rev-vdW-DF2 run on SiO2(101) (α-cristobalite, 4.9 single silanols/nm²), band of the Si-O stretch of OH bonded to Si (the higher in wavenumber of 2 such; one mode per cell) at the reacting site after the step O-SiMe3* + SiH(NMe2)3 → O-SiH(NMe2)2* + SiMe3(NMe2) (earlier: SiMe3(NMe2) binds at O-H and loses NMe2 as HNMe2), 1.6 nm² supercell (remark: not checked against measurements; the product may have lower forms) finished: infrared intensity per cell for polarization perpendicular to the surface = 100 km/mol
PBEsol run on otherwise H-covered Si(110), band of the rock of CH3 bonded to Si (mixed with the wag of SiH2 bonded to C and Ge; 2 modes per cell) at the reacting site after the step SiH3CH3(g) → SiH2CH3* + H* (at two bonded surface atoms (bare Ge and bare Ge)), 1.3 nm² cell (remark: not checked against measurements; the product may have lower forms) finished: infrared intensity per cell for polarization perpendicular to the surface = 93 km/mol
r²SCAN+rVV10 run on zincblende ZnS(110) surface with one H2S adsorbed per surface Zn atom and 1/3 of the molecules dissociated to SH + H, band of the wag of SH2 bonded to Zn (mixed with the rock of SH2 bonded to Zn; the lower in wavenumber of 2 such; one mode per cell) at the reacting site after the step S-H* + HfCl4 → S-HfCl3* + HCl, 1.2 nm² supercell (remark: not checked against measurements; the product may have lower forms) finished: infrared intensity per cell for polarization perpendicular to the surface = 6.1 km/mol
PBEsol run on amorphous InGaZnO4 with a surface OH density of 6.9 nm⁻², band of the O-H stretch of hydrogen-bonded OH bonded to two Zn (one mode per cell) at the reacting site after the step O-H* + O-ZnEt* → (O)2Zn* + C2H6 (earlier: ZnEt2 binds at O-H and loses Et as C2H6), 1.2 nm² supercell (remark: not checked against measurements; one small patch, and a learned potential made the glass; the product may have lower forms; rough, from few k-points) finished: in-plane IR intensity per cell (x + y) = 610 km/mol
r²SCAN+rVV10 run on hydroxylated m-HfO2(-111) with 2.3 terminal and 2.3 bridging OH groups per nm², band of the Mo-Cl stretch of Cl bonded to Mo (mixed with the Hf-O stretch of O bonded to Hf and Mo; one mode per cell) at the reacting site before the step O-H* + O-MoO2Cl* → (O)2MoO2* + HCl (earlier: MoO2Cl2 binds at O-H and loses Cl as HCl), 1.3 nm² supercell (remark: not checked against measurements; other bonds also changed, which the equation doesn't show) finished: infrared intensity per cell for polarization perpendicular to the surface = 7.3 km/mol
PBEsol run on β-Si3N4(0001) surface terminated with 6.0 NH2 and 6.0 NH per nm², band of the symmetric N-H stretch of NH2 bonded to Hf (3 modes per cell) at the reacting site after the step N-HfCl(NH2)2* + NH3 → N-Hf(NH2)3* + HCl (earlier: HfCl4 binds at N-H and loses Cl as HCl, then NH3 replaces the grafted group's Cl with NH2, releasing HCl (twice)), 1.5 nm² supercell (remark: not checked against measurements; the product may have lower forms) finished: infrared intensity per cell for polarization perpendicular to the surface = 0.3 km/mol
PBEsol run on clean (0001) surface of ruthenium, band of the bend of SiH bonded to three Ru (mixed with the antisymmetric stretch of H bonded to Ru and Si; the lower in wavenumber of 2 such; 2 modes per cell) at the reacting site before the step SiH3* → SiH2* + H* (earlier: SiH4 dissociates at its bond to H), 1.0 nm² supercell (remark: not checked against measurements; other bonds also changed, which the equation doesn't show) finished: infrared intensity per cell for polarization perpendicular to the surface = 0.1 km/mol
r²SCAN+rVV10 run on clean (111) surface of iridium, band of the Ir-F stretch of F bonded to Ir (one mode per cell) at the reacting site before the step F* + SiF3* → SiF4 (earlier: SiF4 dissociates at its bond to F), 1.0 nm² supercell (remark: not checked against measurements) finished: infrared intensity per cell for polarization perpendicular to the surface = 18 km/mol